Calculated properties

[RS-DDH] Ba₂TiSnO₆ (Fm3̄m): calculated widest gap near the Fermi level = 4.681 eV, calculated gap between filled and empty levels = 4.681 eV
[DFT (PBEsol)] BaHfAs₂ (P6₃/mmc), (112̄0) face, 10.0 Å film: density of states within about 0.2 eV of the Fermi level = 0.284 states/eV per atom
[hybrid DFT (HSE06)] SrBeSbH (P3m1), (112̄0) face, 16.8 Å film: calculated smallest direct gap = 2.158 eV
[PET-OMAD-S (machine-learned potential)] LaCu₂InGe (P4/nmm) (remark: without LO-TO splitting): highest zone-center phonon = 231 cm-1
[sX-LDA] Ba₂Ti₃Se₈ (C2/m), (110) face, 13.2 Å film: electron affinity = 3.61 eV
[DFT-LDA] SnSe₃ (P2₁/m), (100) face, 11.1 Å film (remark: doubtful: it includes the strain energy of another functional's geometry): surface energy = 0.26 J/m2
[r2SCAN+rVV10] SrCuGe (P6̄m2), Fe atom occupying a Cu lattice site, 1 in 8: spin polarisation near the Fermi level = 6.47 %, net spin moment of the cell = 2.684 μB, largest spin moment on one atom = 2.844 μB
[PBEsol+DMFT] Hf₂ZrVN₄ (R3m), Sc atom occupying a Hf lattice site (site 2 of 2), 1 in 8 (remark: doubtful: the cells may differ in a second way, such as a distortion that only some of them made, so their differences needn't come from the stated change): largest lasting moment of a d shell in the paramagnet = 0.815 μB, largest instantaneous moment of a d shell = 1.936 μB
[PBEsol+D3(BJ)] InAlO₃ (R3c) (remark: doubtful: it includes the strain energy of another functional's geometry): formation energy = -2.40 eV/atom
[r2SCAN+SOC] Sc₂SbTe (P4/mmm), (110) face, 5.8 Å film (remark: doubtful: it includes the strain energy of another functional's geometry): surface energy = 0.43 J/m2
[WC] CsSrCO₃F (Amm2), La atom occupying a Sr lattice site, 1 in 4 (remark: doubtful: the moment doesn't fit the electron count, so bands are partly filled on this k-mesh): net spin moment of the cell = 0.628 μB, largest spin moment on one atom = 0.291 μB
[r2SCAN+SOC] TaWMo₂ (Immm): formation energy = -0.10 eV/atom
[vdW-DF2] TaMoSi (Pnma): formation energy = -0.23 eV/atom
[optPBE-vdW] YTe₂ (P4/nmm), (100) face, 6.6 Å film (remark: doubtful: it includes the strain energy of another functional's geometry): surface energy = 0.68 J/m2
[r2SCAN+D3(BJ)-ATM] InGeS₃ (P3̄1m), atomically thin sheet, 1 layer: electron affinity = 4.40 eV
[DFT (PBEsol)] Mg₄Au₅Al (P4/mmm), neutral interstitial B, 40-atom cell: density of states within about 0.4 eV of the Fermi level = 0.267 states/eV per atom